First-principles data

Crystal & System & Method & Remark & ε$_{F}$ − ε$_{v}$ [eV] & Electron optical effective mass [m_e] & Bare plasma frequency ω$_{p}$ [eV] \\
\hline
P4̅m2 InAlP$_{2}$ with S at 6.8×10²⁰ cm⁻³ on 3.12% of P sites & ordered alloy, neutral dopants in a periodic supercell, undoped r2SCAN lattice parameters, without SOC & LAK on r²SCAN geometries & the same calculation in HSE06 missed its lab check; the sampled k-points may miss some valleys & 2.564 & 0.473 & 1.41 \\